C in Fd-3m, vacancy of C, net spin 0 μB at charge +2 and 1 μB at charge +1 by DD-r²SCAN -> trap level E_t − E_v (2+/1+) 0.23 eV, trap depth E_c − E_t (2+/1+) 5.35 eV
wurtzite beryllium oxide, Si_O defect by DD-RSH-CAM (remark: not converged with the cell's size; an unsure finite-size correction; the host's gap may be too wide) -> trap level E_t − E_v (6+/4+) 3.58 eV, trap depth E_c − E_t (6+/4+) 8.09 eV
excess Al atom in non-crystalline MgSiO3, energetically preferred site of each cell, arithmetic mean over cells by PBEsol on r²SCAN geometries (remark: not checked against measurements; a learned potential made the glass; a charge between them is left out, as it didn't stay on the guest) -> trap level E_t − E_v (3+/1+) 2.67 eV
2H-molybdenum ditelluride, Cu_i defect by r²SCAN+rVV10 with HSE06 band edges + a hydrogenic model with r²SCAN's band mass (remark: a lower state may be missing; not converged with the cell's size; less sure for a partly filled d or f shell) -> trap level E_t − E_v (1+/0) 1.16 eV, trap depth E_c − E_t (1+/0) 0.03 eV
4H-silicon carbide in #186, Be_C defect, lattice site of multiplicity 2 and Wyckoff letter a, bonded to 4 Si, bond lengths averaging 1.89 Å by DD-RSH-CAM -> trap level E_t − E_v (0/1−) 1.81 eV, trap depth E_c − E_t (0/1−) 1.53 eV, trap level E_t − E_v (1−/2−) 2.35 eV, trap depth E_c − E_t (1−/2−) 0.98 eV [experimental value: SiC (6H, P63mc): defect level above the valence band = 420 meV (for Be, 300 to 1000 K, acceptor, Hall data); SiC (phase not stated): defect level above the valence band = 0.42 eV (for Be, acceptor, first of two levels, simplified model analysis, Hall measurements), defect level above the valence band = 0.6 eV (for Be, acceptor, second of two levels, simplified model analysis, Hall measurements)]
rhombohedral Sb2Te3 in R-3m, Na on Sb's site by r²SCAN+rVV10 with HSE06 band edges + a hydrogenic model with r²SCAN's band mass (remark: an unsure finite-size correction; spin-orbit coupling matters here, and is left out; this method missed its lab check) -> trap level E_t − E_v (0/1−) 0.00 eV, trap depth E_c − E_t (0/1−) 0.43 eV, trap level E_t − E_v (1−/2−) 0.00 eV, trap depth E_c − E_t (1−/2−) 0.43 eV
ordered GeSe0.75S0.25 in #2, F_i defect, alloy with an ordered atomic arrangement by r²SCAN+rVV10 with HSE06 band edges (remark: a lower state may be missing) -> trap level E_t − E_v (1+/1−) 0.83 eV, trap depth E_c − E_t (1+/1−) 0.63 eV
substitutional Al on the Mo site in freestanding 2H-MoS2 monolayer by rev-vdW-DF2 (remark: such values missed their lab check) -> trap level E_t − E_v (1−/2−) 1.86 eV, trap depth E_c − E_t (1−/2−) -0.13 eV, (-1/-2) charge transition level relative to the vacuum level -4.30 eV